DFT results

| Formula | Symmetry | Case | Theory | Remark | Result | measured |
|---|---|---|---|---|---|---|
| La2InTe | Cmcm | - | r²SCAN+rVV10 | - | shear elastic modulus 28 GPa; Young's modulus E 73 GPa | - |
| Cr5B3 | I4/mcm | (001) facet, spin polarization neglected | r2SCAN | - | surface energy per unit area 3.6 J m⁻² | - |
| TiGe2O6 | P-31m | - | r2SCAN | - | heat of formation -2.3 eV atom⁻¹ | - |
| SrHg7Zn8S16 | P1 | (2-15) facet | r2SCAN | - | surface energy per unit area 0.3 J m⁻² | - |
| CuZr2S4 | Fd-3m | - | r²SCAN+rVV10 | - | magnetic moment 0.0 Bohr magnetons per atom | - |
| NaAlTe2 | I4/mcm | (100) surface | r2SCAN | - | surface energy per unit area 0.1 J m⁻² | - |
| Cu5Au6 | Immm | (112) facet | RPBE | - | E_vac − EF 4.7 eV | - |
| Li2MoO4 | R-3 | - | r2SCAN | - | bulk modulus 47 GPa | - |
| Li2SnTeO6 | Pnn2 | (100) facet | HSE06, as a correction to r²SCAN+rVV10 | - | IP (HSE06, most stable facet) 9.17 eV; EA (HSE06) 4.62 eV | - |
| HgCdTe2 | I-42d | - | the study of doping limits (r²SCAN, against HSE06's band edges) | - | n-type pinning energy below the CBM -0.44 eV; p-type doping limit above the VBM -0.25 eV | - |
| bcc Ba | - | (100) facet | r²SCAN+rVV10 | - | E_vac − EF 2.4 eV | Ba (Im-3m): work function = 2.49 eV (average of many determinations) |
| N-wollastonite (YSiO2N) | C2/c | - | r2SCAN | - | bulk modulus 126 GPa | - |
| Cu3Au-type MnPt3 | - | (111) facet | r2SCAN | on (111), C next to Mn, H to Mn and Pt | r2SCAN E_act for CH4_ads dissociation 1.35 eV; dissociative adsorption barrier of gas-phase CH4 (r2SCAN) 1.274 eV; transition-state (TS) energy for CH4 splitting at the r2SCAN level 1.27 eV | - |
| HgIn4Te2Se | P2/m | - | r²SCAN+rVV10 | - | elongation of the equilibrium morphology 1; flatness of the minimum-surface-energy crystal shape 1.01; weighted surface energy of the Wulff shape 0.433 J m⁻²; nanoparticle formation energy (size 5 nm) -0.245 eV atom⁻¹; equilibrium crystal shape (ECS) sphericity Ψ 0.92 | - |
| LaGeSb | Cmcm | (130) surface | r2SCAN | - | E_vac − EF 3.7 eV | - |
| V6GeSi | Pm-3 | (221) facet | r2SCAN | - | surface energy per unit area 2.6 J m⁻² | - |
| Hf2CSe | P6_3/mmc | - | r²SCAN+rVV10 | - | cell volume per atom 16 A^3/atom | - |
| Ca7Zr8Sb(BO3)16 | P-1 | (100) facet | r2SCAN | may be polar | surface energy per unit area 0.7 J m⁻² | - |
| Lu12Y11AgO24(O2)12 | Cm | (001) facet | r2SCAN | - | surface energy per unit area 1.1 J m⁻² | - |
| L12 Mn3Ge | Pm-3m | - | r2SCAN | - | mass density 7.13 g/cm^3; E_hull (compound itself excluded from the hull) 21 meV/atom; N(EF) 0.54 per eV per atom | - |
| Sr2P2Se6 | P2_1/c | (10-2) facet | r2SCAN | - | surface energy per unit area 0.3 J m⁻² | - |
| Nb5InC2 | Immm | (103) facet | r2SCAN | - | surface energy per unit area 2.1 J m⁻² | - |
| Ag3AsS4 | Pmn21 | interstitial Ni | the study of a defect (r²SCAN, against HSE06's band edges) | - | ΔHf of the defect at EF = E_VBM + Eg/2 in its most favorable growth limit 1.75 eV; interstitial formation energy at mid-gap (elemental reference) 0.50 eV | - |
| GdMn2O5 | Pbam | - | r2SCAN | - | heat of formation -2.7 eV atom⁻¹ | - |
| Sr3Ta4O12F2 | R-3m | - | an optimally tuned hybrid (PBE-based) | - | tuned percentage of short-range HF exchange 24.5 %; spatial spread of the Wannier orbital on which the hybrid functional is tuned 1.16 Å² | - |
| HfZrAg2Ga2 | P-6m2 | - | r2SCAN | - | theoretical energy gap 0.0 eV | - |
| Pt3Sn2OsTe6 | P-3m1 | - | r²SCAN+rVV10 | - | shear elastic modulus 31 GPa; Young's modulus E 79 GPa | - |
| Ba2Rh12Sb7 | P-6 | - | r2SCAN | - | cell volume per atom 19 A^3/atom | - |
| Ba3Ti2O7 | I4/mmm | - | r²SCAN+rVV10 | - | weighted surface energy of the Wulff shape 0.88 J m⁻²; Wulff area fraction of the main facet family 50 %; flatness of the minimum-surface-energy crystal shape 1.88; elongation of the equilibrium morphology 1; equilibrium crystal shape (ECS) sphericity Ψ 0.83; nanoparticle formation energy (size 5 nm) -3.298 eV atom⁻¹ | - |
| CrHf15O32 | Cm | - | r2SCAN | the magnetic order is undecided | magnetic moment 0.0 Bohr magnetons per atom | - |
| MgRh6Si3Sb | P-6m2 | - | r2SCAN | - | magnetic moment 0.0 Bohr magnetons per atom | - |
| perovskite SrSnO3 | Pnma | - | r2SCAN | - | theoretical energy gap 2.6 eV | optical gap = 4.06 eV (perovskite) |